Computed values

CHGNet 0.3.0 (machine-learned potential) gives β-silicon nitride (space group P6_3/m, #176) (-1% [1-100] uniaxial strain) a frequency of the lowest Γ-point optical mode (negative values denote imaginary frequencies) of 135.0 cm-1. LDA gives α-GeTe (space group R3m) (-0.8% biaxial strain in the (0001) plane) a frequency of the lowest Γ-point optical mode (negative values denote imaginary frequencies) of 93.70 cm-1.